First-principles data

* La4PtO8 (Cmmm, #65), at 1.5 GPa: r2SCAN (remark: doubtful) orientationally averaged effective hole mass (harmonic average) 8.882 m_0
* ScGaO3 (P63/mmc, #194): PBEsol orientationally averaged effective hole mass (harmonic average) 0.617 m_0
* Ti2PdS6 (P-1, #2): HSE06+D3 (remark: doubtful) orientationally averaged effective hole mass (harmonic average) 1.022 m_0
* C4H24Cl2N8NiO8Se4 (P-1, #2): r2SCAN+rVV10 orientationally averaged effective hole mass (harmonic average) 2.412 m_0, largest local spin magnetic moment μ_spin 1.588 μ_B
* La2PbI2 (R-3m, #166), -0.5% biaxial strain in the (001) plane: rev-vdW-DF2 (remark: doubtful: the gap is so narrow that the bands may be inverted) orientationally averaged effective hole mass (harmonic average) 0.619 m_0
* SeOH2 (Pca21, #29), at 3 GPa: HSE06+D3 (remark: doubtful) orientationally averaged effective hole mass (harmonic average) 1.696 m_0
* ordered AlP0.2As0.4Sb0.4 (I-4m2, #119), on the lattice of Ga5PAs2Sb2: rSCAN orientationally averaged effective hole mass (harmonic average) 0.251 m_0
* Li2CrBr4 (C2/m, #12), +1.6% biaxial strain in the (010) plane, other dimensions held: HSE06 orientationally averaged effective hole mass (harmonic average) 2.739 m_0, largest local spin magnetic moment μ_spin 3.743 μ_B, energy difference ΔE with respect to the unstrained lattice 1.361 meV/atom, direction-averaged in-plane stress σ_ip (positive for tension) 0.589 GPa
* BaAl2ZrO6 (R32, #155): PBEsol orientationally averaged effective hole mass (harmonic average) 1.028 m_0
* In4C2SSe (I-4): r2SCAN orientationally averaged effective hole mass (harmonic average) 0.178 m_0, polycrystalline shear modulus in the Voigt-Reuss-Hill approximation 38.43 GPa, VRH-averaged elastic modulus E 100.0 GPa, c11 119.8 GPa, c12 66.02 GPa
* Mg6GeO8 (Fm-3m, #225): r2SCAN+rVV10 (remark: doubtful) orientationally averaged effective hole mass (harmonic average) 1.227 m_0
* W3CrO12 (Cm, #8): rev-vdW-DF2 (remark: doubtful: the cells may differ in a second way, such as a distortion that only some of them made, so their differences needn't come from the stated change) orientationally averaged effective hole mass (harmonic average) 1.649 m_0
* ordered CoPTe0.625Se0.375 (P1, #1), -3% biaxial strain in the (001) plane: r2SCAN orientationally averaged effective hole mass (harmonic average) 0.451 m_0, energy difference ΔE with respect to the unstrained lattice 32.66 meV/atom, direction-averaged in-plane stress σ_ip (positive for tension) -11.53 GPa
* AgCuMgSiS4 (I-4, #82): r2SCAN orientationally averaged effective hole mass (harmonic average) 0.737 m_0
* CaSnTeO6 (P312, #149): PBEsol orientationally averaged effective hole mass (harmonic average) 3.447 m_0, polycrystalline shear modulus in the Voigt-Reuss-Hill approximation 51.04 GPa, VRH-averaged elastic modulus E 131.3 GPa, c11 235.9 GPa, c12 112.3 GPa
* CsRbNa2Cd2O4 (C2), -2.4% biaxial strain in the (001) plane: r2SCAN orientationally averaged effective hole mass (harmonic average) 1.524 m_0, energy difference ΔE with respect to the unstrained lattice 5.449 meV/atom, direction-averaged in-plane stress σ_ip (positive for tension) -1.960 GPa
* ordered Ga0.2Al0.8N (I4/m, #87), -4.5% uniaxial strain along [100], other dimensions held: PBEsol orientationally averaged effective hole mass (harmonic average) 0.643 m_0, energy difference ΔE with respect to the unstrained lattice 30.39 meV/atom, uniaxial stress (tension positive) -27.05 GPa
* C12H30I4N2 (C2/m, #12), at 6 GPa: HSE06 (remark: doubtful) orientationally averaged effective hole mass (harmonic average) 2.022 m_0
* ordered Y3Sc0.5Ga0.5N4 (P2/m, #10), +3% biaxial strain in the (001) plane, other dimensions held: r2SCAN orientationally averaged effective hole mass (harmonic average) 0.416 m_0, energy difference ΔE with respect to the unstrained lattice 30.65 meV/atom, direction-averaged in-plane stress σ_ip (positive for tension) 11.51 GPa
* davemaoite (CaSiO3) (Pm-3m, #221), at 9 GPa: GLLB-SC (remark: doubtful) orientationally averaged effective hole mass (harmonic average) 1.036 m_0
* Sr2SnS3 (C2/c): TASK (remark: doubtful) orientationally averaged effective hole mass (harmonic average) 0.620 m_0
* Cd2LuSbO6 (C2/m, #12): PBEsol (remark: doubtful) orientationally averaged effective hole mass (harmonic average) 2.198 m_0
* ordered K2LiAl0.5Ga0.5P2 (I222, #23): r2SCAN orientationally averaged effective hole mass (harmonic average) 1.976 m_0
* LuSeO3F (P-1, #2), -0.5% biaxial strain in the (001) plane: PBEsol orientationally averaged effective hole mass (harmonic average) 1.951 m_0